crystal; space group; system; method; result
Pb2SnTiO6; Pmm2; +2.25% shear strain between [100] and [010]; PBE; "strain energy per atom 1.828 meV/atom; τ 1.739 GPa"
La2 Mg1 O4; I4/mmm, #139; uniaxial ε_[110] = +2.4%, ε_⊥ = 0; SevenNet-0 (machine-learned potential); "strain energy per atom 4.654 meV/atom; σ (uniaxial, tension positive) 4.392 GPa"
Ga1 K1 Se2; I-42d, #122; +2.4% biaxial strain parallel to (001), zero out-of-plane strain; r²SCAN; "strain energy per atom 8.215 meV/atom; average in-plane stress (tensile positive) 1.876 GPa"
InGa3O6; Cm; -0.8% biaxial strain in the (100) plane; CHGNet 0.3.0 (machine-learned potential); "strain energy per atom 0.554 meV/atom; average in-plane stress (tensile positive) -1.007 GPa"
PdPt3Si4; Amm2; +2% uniaxial strain along [010], other dimensions held; MACE-MPA-0 (machine-learned potential); "strain energy per atom 3.692 meV/atom; σ (uniaxial, tension positive) 4.035 GPa"
Rb4 S4 Se1; P-43m, #215; under +4.5% shear between [110] and [001]; MACE-MPA-0 (machine-learned potential); "strain energy per atom 1.174 meV/atom; τ 0.208 GPa"
ordered InP₀.₇₅As₀.₂₅; Cm, #8; -1% (010) biaxial strain; PBEsol; "strain energy per atom 2.049 meV/atom; average in-plane stress (tensile positive) -1.248 GPa"
antimony trisulfide; C2/m, #12; -3% axial strain in the [100] direction; SevenNet-0+D3(BJ) (machine-learned potential); "strain energy per atom 3.044 meV/atom; σ (uniaxial, tension positive) -1.429 GPa"
ordered HgSe₀.₄Te₀.₆; R3m, #160; +3% biaxial strain parallel to (001), zero out-of-plane strain; r²SCAN; "strain energy per atom 17.21 meV/atom; average in-plane stress (tensile positive) 2.580 GPa"
SnGe3Te4; Pm; +3% biaxial strain in the (001) plane, other dimensions held; LDA; "strain energy per atom 12.33 meV/atom; average in-plane stress (tensile positive) 2.337 GPa"
rock salt lead telluride; -; +2.4% axial strain in the [001] direction; GFN1-xTB (tight binding); "strain energy per atom 15.96 meV/atom; σ (uniaxial, tension positive) 6.728 GPa"
ordered Cd₀.₅Zn₀.₅S; P-4m2, #115; -1% axial strain in the [110] direction; PET-OMat-S (machine-learned potential); "strain energy per atom 0.261 meV/atom; σ (uniaxial, tension positive) -0.378 GPa"